Calculated properties

At the r2SCAN+rVV10 level, Au$_{2}$InGaSe$_{4}$ (space group No. 82) shows a mean Bader charge (Au) of 0.04 e, a mean Bader charge (In) of 1.12 e, a mean Bader charge (Ga) of 1.05 e and a mean Bader charge (Se) of -0.56 e.

At the r2SCAN level, Pt$_{3}$Cu$_{3}$Al$_{2}$ (space group No. 47) shows an elastic constant (C11) of 294 GPa, an elastic constant (C12) of 150 GPa, an elastic constant (C13) of 167 GPa, an elastic constant (C22) of 286 GPa, an elastic constant (C23) of 161 GPa and an elastic constant (C33) of 253 GPa.

At the r2SCAN level, Sr$_{2}$Fe$_{2}$Ge$_{2}$C (space group No. 12) shows a nearest neighbours (Fe–C) of 1.79 Å, a nearest neighbours (Fe–Ge) of 2.40 Å and a nearest neighbours (Sr–C) of 2.82 Å.

According to r2SCAN shifted to the HSE06 gap, NaNpO$_{3}$ (space group No. 9) has an onset of direct absorption at 1 per μm of 3.03 eV, a calculated onset above band gap of 0.17 eV, an onset of direct absorption at 10 per μm of 3.29 eV, a direct absorption at 589 nm of 0.00 per μm and an efficiency of an ideal solar cell 0.5 μm thick by direct absorption of 4.1 %.

At the r2SCAN level, Ru3PtAl4 (space group Pmmm) shows an absorption of a small sphere in water (400 to 700 nm) of 17 μm²/μm³ and an absorption of a small sphere in water (700 to 1350 nm) of 11 μm²/μm³.

At the r2SCAN level, V$_{2}$MnIr$_{2}$CuGa$_{2}$ (space group No. 115) shows a states at the Fermi level per eV per atom of its element (V 3d) of 0.76, a states at the Fermi level per eV per atom of its element (Mn 3d) of 0.51, a states at the Fermi level per eV per atom of its element (Ir 5d) of 0.22, a states at the Fermi level per eV per atom of its element (Cu 3d) of 0.054, a states at the Fermi level per eV per atom of its element (Ga 4s) of 0.012 and a states at the Fermi level per eV per atom of its element (Ga 4p) of 0.090.

According to r2SCAN+U, PbV(PO$_{4}$)$_{2}$ (space group No. 12) has an electron mass (along a) of 3.1 m_e and an electron mass (along b) of 6.9 m_e.

At the r2SCAN level, Y$_{3}$Zn$_{4}$Ge$_{4}$ (space group No. 71) shows a resistivity times mean free path along worst axis of 26.4 ×10⁻¹⁶ Ω m².